Computed values

Compound & Method & Remark & Result \\
\hline
Rb₂Se₃(010)/tetragonal BaTiO₃(100) heterojunction & r2SCAN+rVV10 with HSE06 band edges & - & valence offset (film less substrate) 1.84 eV; conduction offset (film less substrate) 0.101 eV \\
CdZnTe₂(100) [zincblende (110)]/AgI(110) heterojunction & r2SCAN+rVV10 with HSE06 band edges & - & valence offset (film less substrate) 0.466 eV; conduction offset (film less substrate) -0.281 eV \\
NbFeSb(110)/SrN₆(011) heterojunction & r2SCAN+rVV10 with HSE06 band edges & - & valence offset (film less substrate) 2.30 eV; conduction offset (film less substrate) -1.36 eV \\
Pb₂ZrTiO₆(110) [perovskite (100)]/NaHoS₂(101̄4) heterojunction & r2SCAN+rVV10 with HSE06 band edges & 4f levels left out & valence offset (film less substrate) -1.14 eV \\